[r2SCAN with HSE06 band edges] Y5Si3/Si(001) Schottky contact, with Au segregated at the interface (remark: this method failed its lab check): E_c − E_F at the interface = 0.23 eV, E_F − E_v at the interface = 0.89 eV
[r2SCAN+rVV10 with HSE06 band edges] trigonal SrSb2O6(11-20) contacted by rhombohedral Y2C(0001) (remark: this method failed a lab check: a barrier's change between two metals on one substrate): E_c − E_F at the interface = 0.30 eV, E_F − E_v at the interface = 4.55 eV
[r2SCAN with HSE06 band edges] Ba/In2AsP(110) Schottky contact (remark: this method failed a lab check: a barrier's change between two contacts on one III–V crystal; this method failed a lab check: a barrier's change between two nitrides or other such compounds on Si or Ge): E_c − E_F at the interface = -0.11 eV, E_F − E_v at the interface = 0.86 eV
[r2SCAN with HSE06 band edges] HfPd3/4H-SiC(0001) Schottky contact (remark: this method failed its lab check): E_c − E_F at the interface = 1.52 eV, E_F − E_v at the interface = 1.62 eV